[r²SCAN+U] Pu2BrCl3 in C2/m, no. 12: magnitude of m_s(Pu) with SOC = 5.32 μ_B, net μ_spin (SOC) = 11.73 μB per formula unit
[HSE] RbLi2MoBr8 in P-1: theoretical lowest direct bandgap = 0.28 eV
[r²SCAN] RuZn8 in I4/mmm, no. 139 (remark: metallic, and in good metals electrons carry most of the heat): B/G = 3.04, longitudinal speed of sound = 4.49 km/s, transverse acoustic velocity = 2.15 km/s, mean acoustic wave velocity = 2.42 km/s, Debye temperature (Θ_D) = 300 K, minimum phonon thermal conductivity = 0.85 W/m-K
[r²SCAN] Rb3H3As2O8 in P1, no. 1: E_hull = 0.0 meV atom⁻¹, E_coh = 3.94 eV per atom, ρ_calc = 3.63 g cm⁻³